baddeleyite-type HfO<sub>2</sub>, pair made of lanthanum at the hafnium position and a copper interstitial defect, charge -1, spin 1/2, about C1 symmetry, nucleus: La with 7 O at 2.24 to 2.46 Å, part of the defect, 3.05 Å from the atom with the most spin / HSE06 (remark: this charge is never the stable one) / net spin on the atom (in its Voronoi cell) 0.000 electrons / net d spin on the atom (in its PAW sphere) -0.001 electrons